According to r2SCAN, Zn2HgTe3 (zinc mercury telluride) [P1] has a lattice parameter along the a axis of 4.366 Å, a b-axis length of 7.707 Å, a c lattice constant of 10.79 Å, a density of 7.108 g cm⁻³, a nearest-neighbor distance averaged over all atoms of 2.678 Å and a minimum first-shell distance around Hg of 2.762 Å.